Computed values

InAlB₂Sb₃P (Pmm2) | HSE06 hybrid DFT | theoretical band gap Eg 0.00 eV